DFT (PBE) predicts that KMnP (P4/nmm) (+3% biaxial strain in the (001) plane) (remark: not the ground state) has a magnetization M of 0.53 μB per atom.
DFT (r2SCAN) predicts that K2Na3NiO4 (Pmn21) has a magnetization M of 0.00 μB per atom.
DFT (PBE) gives Fe2Au7Cu19 (P4mm) a magnetization M of 0.22 μB per atom.
PW91 gives Ag2PtNi (P3m1) a magnetization M of 0.20 μB per atom.
WC predicts that B2 NiMn (Pm-3m) (+4.5% shear strain between [001] and [110]) has a magnetization M of 2.17 μB per atom.
PBE0 predicts that VSeO4 (P21/c) (spins alternating (010) planes) has a magnetization M of 0.00 μB per atom.
DFT (r2SCAN) gives Ag2NiCrF7 (Imma) a magnetization M of 0.46 μB per atom.
DFT (r2SCAN) predicts that LaFe2SbO6 (R32) (on the lattice of LaSc2SbO6) has a magnetization M of 1.00 μB per atom.
r²SCAN+rVV10 predicts that Nb2TiO6 (P-3m1) has a magnetization M of 0.07 μB per atom.
DFT (r2SCAN) gives an ultrathin sheet of vanadium diselenide (remark: doubtful) a magnetization M of 0.36 μB per atom.
DFT (LDA) predicts that Fe2CoNi (Pmmm) has a magnetization M of 1.15 μB per atom.
LDA+U predicts that La2FeAlO6 (R-3) (remark: not the ground state) has a magnetization M of 0.50 μB per atom.